{"formula": "gas-phase reaction HfEtCl3 → HfHCl3 + C2H4", "xc": "CCSD(T)//PBE0-D3(BJ)", "remark": "not checked against measurements", "ΔrH(298 K) [kJ mol⁻¹]": 134.2}